Simulation summary

With MACE-MPA-0 (machine-learned potential), we obtain for rhombohedral TiSiC₂ in R3m an enthalpy of formation of -0.07 eV atom⁻¹.
With PBE, we obtain for a 2D sheet of ordered In₀.₇₅Ga₀.₂₅Te (keeping the In₃GaSe₄ lattice) (remark: doubtful) an E_vac − E_CBM of 3.85 eV.